DFT results

LDA run on Al2Cu3Mo (#5) finished: mean density of states in a window of roughly ±0.4 eV centred on E_F = 0.620 states/eV per atom
MEAM (force field) run on CoCr16Ni (#12) finished: bulk modulus B = 190 GPa
TM run on Fe13Ir3 (#123), neutral Ir-site vacancy (VIr) (site 2 of 3), 32-atom cell, Ir-rich (remark: doubtful: it includes the strain energy of another functional's geometry) finished: formation energy = 3.12 eV
SevenNet-l3i5 (machine-learned potential) run on PtPd6Au2 (C2/m), neutral Pd vacancy (next to 1 Au, 8 Pd and 3 Pt), 36-atom cell, from the pure elements finished: formation energy = 1.18 eV
PBEsol run on Co2CuNb (#225), (110) facet, 8.2 Å film finished: mean density of states in a window of roughly ±0.2 eV centred on E_F = 0.791 states/eV per atom
r2SCAN run on Al4AuCaGe2 (#166), neutral Ge-on-Au antisite (GeAu), 32-atom cell, from the pure elements finished: formation energy = 1.93 eV
WC run on HfO2 (#12), (001) facet, 8.1 Å film finished: electron affinity = 3.67 eV; vs expt.: HfO2 (phase not stated): electron affinity 2.7 eV
LDA run on WReSeS3, sheet finished: calculated bandgap energy = 0.00 eV
r2SCAN run on MgSc2Zn (P4/mmm), neutral Sc-on-Mg antisite, 32-atom cell (remark: doubtful: the result may have an error that comes from the set-up or the analysis) finished: average nearest-neighbor outward relaxation at the defect site = -0.016 Å
HSE06+D3(BJ) run on Ag2Au2AsP3O8 (Pm) (remark: doubtful: it includes the strain energy of another functional's geometry) finished: mixing energy relative to AgAuP2O4 and AgAuAs2O4 in the Pm structure = 16.70 meV atom⁻¹
HSE06 run on Ni2PdSc3 (#123), (101) facet, 12.0 Å film finished: calculated bandgap energy = 0.00 eV
r²SCAN+D3(BJ) run on P2S6V (#146), 2D form, 1 layer finished: E_f = -0.50 eV/atom
r2SCAN run on LaSc2Ga4 (Immm), (100) surface, 10.2 Å film finished: WF = 3.78 eV
r2SCAN run on BaCu2La2S6Sr (#38) finished: theoretical density = 4.642 g cm⁻³, mean nearest-neighbour (NN) spacing = 2.568 Å, lattice parameter a = 10.83 Å, b-axis length = 4.102 Å, unit-cell edge length c = 13.24 Å, average bond length from Ba to its 6 closest atoms = 3.177 Å
PBEsol run on AgO4PZn (#82), Sb substitutional on P (SbP), 1 in 5 finished: substitutional energy = 4.93 eV
HSE06 run on Mg3MoO6 (R-3), neutral Mg interstitial, 40-atom cell finished: displacement d_max of the most displaced host atom = 0.399 Å
optB88-vdW run on AuCu (#164), Ag substitutional on Cu (AgCu), 1 in 18 finished: mean density of states in a window of roughly ±0.4 eV centred on E_F = 0.311 states/eV per atom
PBEsol run on GeSiTi (#13), (001) facet, 6.3 Å film finished: mean density of states in a window of roughly ±0.2 eV centred on E_F = 0.520 states/eV per atom
HSE06 run on Mo6Nb (#148), neutral Nb-site vacancy (VNb), 35-atom cell finished: mean density of states in a window of roughly ±0.4 eV centred on E_F = 0.472 states/eV per atom
PET-OMat-S (machine-learned potential) run on Ag5ZnP (P4/mmm) finished: average volume per atom = 18.0 Å3/atom
r²SCAN+rVV10 run on PtSe4Sn (#12), 2D form, 1 layer finished: energy of cleavage = 0.29 J/m²
MVS run on As2InSr2 (#36), (100) facet, 4.3 Å film finished: WF = 3.52 eV
r2SCAN run on SnTi2 (#194), Sb substitutional on Sn (SbSn), 25% Sb finished: mean density of states in a window of roughly ±0.4 eV centred on E_F = 0.908 states/eV per atom
LDA run on Cu2SnTe3 (Cm), Pb substituting for Sn, 1 in 5 finished: mean density of states in a window of roughly ±0.4 eV centred on E_F = 0.261 states/eV per atom